Task: estimate the r2SCAN meta-GGA result for an In atom (with a share of the trapped electrons; neighbours O at 2.13, 2.16, 2.16 and 2.20 Å; nearest metal In at 2.84 Å; 1.89 Å from the defect) at an O vacancy holding one H (charge -1; as H on metal; the missing O was bonded to 3 In; nearest metals In at 1.6 Å, In at 1.9 Å, In at 2.1 Å, Zn at 3.0 Å and Zn at 3.3 Å) in InGaZnO4 in a low-density amorphous state at 4.75 g/cm³ (remark: a learned potential made the glass; it may ionize in a larger cell; metals trap two of the electrons, and in HSE06 such forms are almost never as stable as charge +1).
Answer: gain of s electrons in the atom's sphere (relative to the same atom without the defect) 0.08